Simulation summary

crystal & symmetry & system & method & result & experiment \\
\hline
Ge2SiC3 & Cm & - & GGA-PBE & near-Fermi-level density of states (DOS, window half-width ≈ 0.2 eV) 0.216 states/eV per atom & - \\
fcc titanium & - & (110) in-plane biaxial strain of -3% & LAK & near-Fermi-level density of states (DOS, window half-width ≈ 0.2 eV) 1.386 states/eV per atom; average Fermi velocity 3.682 10⁵ m/s & - \\
Fe3Ni2 & C2/m & - & GGA-PBEsol & near-Fermi-level density of states (DOS, window half-width ≈ 0.2 eV) 1.135 states/eV per atom; maximum spin magnetic moment on a single atom 2.507 Bohr magnetons & Fe0.6Ni0.4 (alloy, Fm-3m): ordered moment 2.44 μB (polycrystal, for Fe, 298 K, disordered, neutron scattering) \\
Mn3Sn & P63/mmc & without spin polarization & RPBE & near-Fermi-level density of states (DOS, window half-width ≈ 0.2 eV) 2.568 states/eV per atom & - \\
RbZrBr3 & P63/mmc & shear strain of +3% between the [1-100] and [11-20] directions & GGA-PBEsol & near-Fermi-level density of states (DOS, window half-width ≈ 0.2 eV) 0.472 states/eV per atom; strain energy per atom 0.402 meV per atom; shearing stress 0.157 GPa & - \\
AlB4N3P2 & Cm & - & GGA-PBE & near-Fermi-level density of states (DOS, window half-width ≈ 0.2 eV) 0.152 states/eV per atom & - \\
TaPtAl2 & I4/mmm & - & PBE+SOC & near-Fermi-level density of states (DOS, window half-width ≈ 0.2 eV) 0.608 states/eV per atom; average Fermi velocity 3.111 10⁵ m/s & - \\
RuSi2 & Fm-3m & - & DFT-LDA & near-Fermi-level density of states (DOS, window half-width ≈ 0.2 eV) 0.732 states/eV per atom; average Fermi velocity 5.725 10⁵ m/s & - \\
In2NSb & P3m1 & - & GGA-PBEsol & near-Fermi-level density of states (DOS, window half-width ≈ 0.2 eV) 0.408 states/eV per atom; average Fermi velocity 4.452 10⁵ m/s & - \\
YSn3 & Fm-3m & - & r²SCAN & near-Fermi-level density of states (DOS, window half-width ≈ 0.2 eV) 0.674 states/eV per atom; average Fermi velocity 6.520 10⁵ m/s & - \\
TiNbSi4 & F222 & - & GGA-PBE & near-Fermi-level density of states (DOS, window half-width ≈ 0.2 eV) 0.256 states/eV per atom & - \\
ZrTaSi4 & F222 & - & SCAN & near-Fermi-level density of states (DOS, window half-width ≈ 0.2 eV) 0.200 states/eV per atom & - \\
CuAuSn8 & C222 & - & GGA-PBEsol & near-Fermi-level density of states (DOS, window half-width ≈ 0.2 eV) 0.441 states/eV per atom & - \\
Sr2FeTaO6 & P4/mmm & +1% uniaxial deformation along [100] & r²SCAN & near-Fermi-level density of states (DOS, window half-width ≈ 0.2 eV) 0.139 states/eV per atom; spin polarisation in the vicinity of the Fermi level -66.27 %; maximum spin magnetic moment on a single atom 4.000 Bohr magnetons; strain energy per atom 1.113 meV per atom; uniaxial stress (tension positive) 3.006 GPa & - \\
CoPdNiSi6 & Imm2 & uniaxially strained by +1.6% along [010], zero transverse strain & r²SCAN & near-Fermi-level density of states (DOS, window half-width ≈ 0.2 eV) 0.150 states/eV per atom; strain energy per atom 2.256 meV per atom; uniaxial stress (tension positive) 3.292 GPa & - \\
CoZnAsBr & R3m & (0001) in-plane biaxial strain of -1.2% & GGA-PBE & near-Fermi-level density of states (DOS, window half-width ≈ 0.2 eV) 0.330 states/eV per atom; average Fermi velocity 3.413 10⁵ m/s & - \\